| Crystal | Symmetry | System | Functional | Remark | DOS near E_F (about ±0.2 eV) [states/eV per atom] |
|---|---|---|---|---|---|
| (110) Ni3AgAl4 surface | No. 123 | 6.1 Å thick film | HSE06 | doubtful | 0.332 |